DFT results

In3Te (110) surface (space group P4/mmm), slab thickness = 11.1 Å by HSE03 (remark: doubtful: it includes the strain energy of another functional's geometry) => E_surf 0.3 J/m^2
InAlS2 (100) surface (space group C2), slab thickness = 20.0 Å by WC (remark: doubtful: it includes the strain energy of another functional's geometry) => E_surf 0.1 J/m^2
Hf2Ta2C3 (11-20) surface (space group R3m), slab thickness = 8.0 Å by PET-OMAD-S (machine-learned potential) => E_surf 3.2 J/m^2
CoPtCuAl5 (space group P4mm), (110) surface, 10.0 Å film by PBEsol => E_surf 1.5 J/m^2
IrIn3 (100) surface (space group Pnma), slab thickness = 11.2 Å by HSE06 (remark: doubtful: it includes the strain energy of another functional's geometry) => E_surf 1.1 J/m^2
RbTlZn2Sb2 (space group P-3m1), (11-20) surface, 9.0 Å film by PBEsol => E_surf 0.4 J/m^2
Pt2CuZn (100) surface (space group I4/mmm), slab thickness = 9.9 Å by LDA (remark: doubtful: it includes the strain energy of another functional's geometry) => E_surf 2.1 J/m^2
Ca2MgPd2 (010) surface (space group Immm), slab thickness = 11.7 Å by SCAN+rVV10 (remark: doubtful: it includes the strain energy of another functional's geometry) => E_surf 1.2 J/m^2
Rb2PdP2 (100) surface (space group Cmcm), slab thickness = 6.5 Å by PBEsol => E_surf 0.2 J/m^2
BaCuBiSe3 (space group P21/m), (010) surface, 8.3 Å film by r2SCAN => E_surf 0.4 J/m^2
V4Cr2Mn3 (10-11) surface (space group P-3m1), slab thickness = 12.6 Å by PBEsol => E_surf 3.5 J/m^2
CaCdPH (11-20) surface (space group P63mc), slab thickness = 6.3 Å by HSE06 => E_surf 0.7 J/m^2
TaAu5 (space group P-62m), (10-10) surface, 4.3 Å film by PBEsol => E_surf 1.6 J/m^2
CaPd4P2 (space group P42/mnm), (001) surface, 9.2 Å film by r2SCAN => E_surf 1.3 J/m^2
V4W (10-11) surface (space group R-3m), slab thickness = 10.6 Å by PBEsol => E_surf 3.1 J/m^2
FePt2Ni (space group I-4m2), (100) surface, 5.6 Å film by AM05 (remark: doubtful: it includes the strain energy of another functional's geometry) => E_surf 2.5 J/m^2